When a surface Rh atom (bonded to 9 Rh, and to Cl of the adsorbate; level with the adsorbate-free surface's top heavy atom; one of 5 alike) beside reacted SiMeCl3 (split into CH3Cl2Si (on Rh) and Cl (on Rh)) on clean Rh(111) (areal coverage of 1.01 per square nanometer) is calculated with r²SCAN ΔSCF on r²SCAN+rVV10 geometries (remark: its lab check passed, but had no case like this; other products may be lower), the Rh 3d5/2 XPS peak position on a Fermi-referenced binding-energy scale calibrated with one measured line is 306.85 eV, the Rh 3d5/2 core-level shift with respect to the substrate line is -0.36 eV, the Rh 3d5/2 BE shift from the substrate line (initial-state part only) is -0.42 eV and the final-state term of ΔE_B(Rh 3d5/2) relative to the substrate peak is 0.06 eV.